- Sn(NMe2)4 adsorbed on dried amorphous SiO2, with strained, exposed Si and 1.4 free OH per nm², 0.69 intact molecules per nm²: ωB97M-V//r2SCAN+rVV10 (remark: the same calculation in r2SCAN+rVV10 missed its lab check; one small patch, and a learned potential made the glass; the surface is metastable, as it has a lower form) adsorbate binding energy E_b (more negative = stronger binding) -3.41 eV
- CF2 adsorbed on amorphous HfO2 (F: 6.7 nm⁻²), 0.84 intact molecules per nm²: ωB97M-V//r2SCAN+rVV10 (remark: not checked against measurements; one small patch, and a learned potential made the glass; the surface is metastable, as it has a lower form; at best metastable, as a reacted form is lower in r2SCAN+rVV10; a bond of the surface opens) adsorbate binding energy E_b (more negative = stronger binding) -1.25 eV